{"compound": "Hf2TiS6", "space_group": "C2/m, monoclinic", "system": "ultrathin sheet, 1L nanosheet", "method": "DFT (LDA)", "computed energy gap [eV]": 0.53}
{"compound": "α-Bi2SeO5", "space_group": "Aem2, orthorhombic", "system": "neutral interstitial O, pure-element reservoirs, 32-atom supercell", "method": "PBE+D3", "remark": "doubtful: it includes the strain energy of another functional's geometry", "energy of formation [eV]": -0.26}
{"compound": "PdAuSn8", "space_group": "C222", "system": "(010) surface, 5.8 Å film", "method": "DFT-PBEsol", "remark": "doubtful", "D(E) averaged from about 0.2 eV below to about 0.2 eV above EF [states/eV per atom]": 0.210}
{"compound": "Mg4S3Te", "space_group": "P3m1, trigonal", "method": "DFT-r2SCAN", "computed largest Eg near the Fermi energy [eV]": 1.986, "computed E_LUMO − E_HOMO [eV]": 1.986}
{"compound": "alpha-tungstic oxide", "space_group": "P4/nmm, tetragonal", "system": "Nb atom occupying a W lattice site, -1% biaxial strain in the (001) plane, 1/8 doping", "method": "DFT-PBE", "remark": "doubtful: it includes the strain energy of another functional's geometry", "substitution energy [eV]": 0.10}
{"compound": "Al2Cu", "space_group": "C2/m, monoclinic", "system": "neutral C interstitial, 36-atom supercell, Al-rich conditions", "method": "revPBE+D3(BJ)", "remark": "doubtful: it includes the strain energy of another functional's geometry", "energy of formation [eV]": 1.19}
{"compound": "PtAl", "system": "(110)-cut slab, approximately 13 Å thick", "method": "DFT-PBE", "E_vac − EF [eV]": 4.94}
{"compound": "HfSn3S8", "space_group": "C2/m, monoclinic", "system": "ultrathin sheet, 1L nanosheet", "method": "r2SCAN+D3(BJ)", "mean nearest-neighbour distance [Å]": 2.556, "thickness excluding van der Waals radii [Å]": 2.958, "lattice parameter along the a axis [Å]": 3.646, "length of lattice vector b [Å]": 12.69}